DFT results

Calculations on the (100) orthorhombic VWN2 surface [Imm2] (7.0 Å film) with vdW-DF-C09 yield an electronic density of states near the Fermi level (within about 0.2 eV) of 0.537 states/eV per atom. Calculations on the (111) body-centered cubic Nb surface (6.6 Å film) with GGA-PBE yield an electronic density of states near the Fermi level (within about 0.2 eV) of 0.973 states/eV per atom. With LDA, we obtain for the (001) tetragonal Zr2N surface [P42/mnm] (4.9 Å film) an electronic density of states near the Fermi level (within about 0.2 eV) of 0.976 states/eV per atom. Calculations on the (110) tetragonal TiRuNiAl surface [P4mm] (10.7 Å film) with GGA-PBEsol yield an electronic density of states near the Fermi level (within about 0.2 eV) of 0.436 states/eV per atom.